First-principles data

rutile GeO2, Tc_Ge, charge +2, spin 1/2, about D2h symmetry by DD-PBE0 on HSE06 geometries => net unpaired spin on all germanium atoms combined 0.05 electrons, net unpaired spin on all oxygen atoms combined 0.10 electrons, net unpaired spin on all technetium atoms combined 0.85 electrons
diamond cubic Si (Fd-3m), S_Si–Ge_Si, +1 charge state, S = 1/2, near-C3v symmetry by HSE06 => net unpaired spin on all germanium atoms combined 0.36 electrons, net unpaired spin on all sulfur atoms combined 0.06 electrons, net unpaired spin on all silicon atoms combined 0.58 electrons